First-principles data

| Formula | Space group | System | Method | Ionization energy [eV] |
|---|---|---|---|---|
| Ga3N2P(1 0 0) surface | No. 44 | 6.8 Å thick film | hybrid DFT (HSE06) | 6.03 |